{"compound": "Ir2NiAu2", "space_group": "R-3m", "method": "HSE", "computed band gap [eV]": 0.00}
{"compound": "hexagonal NaTe", "space_group": "P63/mmc, No. 194", "method": "HSE", "computed smallest direct gap [eV]": 1.006}
{"compound": "hexagonal Mg3BN3", "system": "uniaxially strained by +3% along [1-100]", "method": "r²SCAN", "static permittivity": 8.9}
{"compound": "rhombohedral BaSrLaRuO6", "space_group": "R3, No. 146", "system": "+3% [11-20] uniaxial strain, lateral dimensions fixed", "method": "HSE", "remark": "not the ground state", "mean distance to the nearest neighbour [Å]": 2.136, "shortest distance from Ru to its first shell of neighbours [Å]": 1.951, "longest distance from Ru to its first shell of neighbours [Å]": 1.973}